DFT results

CdCN2(01-12) [R-3m] with a CdS(10-10) [P63mc] overlayer | r2SCAN+rVV10 | separation work 0.511 J m⁻² | shortest film–substrate distance 2.36 Å | interface dipole potential step ΔV 0.785 eV
LuVO4(100) [I41/amd] with a CaCrO4(100) [I41/amd] overlayer | r2SCAN+rVV10 | separation work 1.31 J m⁻² | shortest film–substrate distance 2.29 Å | interface dipole potential step ΔV -0.596 eV
GeTe(11-20) [R3m] with a CaF2(111) [Fm-3m] overlayer | r2SCAN+rVV10 | separation work 0.256 J m⁻² | shortest film–substrate distance 2.09 Å | interface dipole potential step ΔV -0.551 eV
CdCl2(0001) [R-3m] with a K(111) [Im-3m] overlayer | r2SCAN+rVV10 (remark: this method failed a lab check: work of separation) | separation work 0.381 J m⁻²
Ge(111) [Fd-3m] with a Ta(111) [Im-3m] overlayer, fit 2 | r2SCAN+rVV10 (remark: this method failed a lab check: work of separation) | separation work 3.92 J m⁻²
Ta2B(001) [I4/mcm] with an Au(100) [Fm-3m] overlayer | r2SCAN+rVV10 | separation work 4.36 J m⁻² | shortest film–substrate distance 2.75 Å | contact potential difference (CPD) 0.115 eV
PtSn(10-11) [P63/mmc] with a Cu(111) [Fm-3m] overlayer | r2SCAN+rVV10 | separation work 2.53 J m⁻² | shortest film–substrate distance 2.37 Å | contact potential difference (CPD) 0.0347 eV
F-43m AlP(110) on P63mc AlN(11-20) | r2SCAN+rVV10 | separation work 1.46 J m⁻² | shortest film–substrate distance 1.85 Å | interface dipole potential step ΔV 0.767 eV
Pm-3m BaSnO3(100) on P42/nmc HfO2(001) | r2SCAN+rVV10 | separation work 1.36 J m⁻² | shortest film–substrate distance 2.02 Å | interface dipole potential step ΔV -1.27 eV
Pm-3m ScAl3(111) on Fm-3m CaF2(111) | r2SCAN+rVV10 (remark: this method failed a lab check: work of separation) | separation work 0.464 J m⁻²
P63mc AlN(0001)B on 4H SiC(0001)A, fit 3 | r2SCAN+rVV10 | separation work 7.22 J m⁻² | shortest film–substrate distance 1.82 Å | interface dipole potential step ΔV -1.74 eV
Ca2SnO4(010) [Pbam] with a Si(111) [Fd-3m] overlayer | r2SCAN+rVV10 | separation work 2.51 J m⁻² | shortest film–substrate distance 1.64 Å | interface dipole potential step ΔV 0.117 eV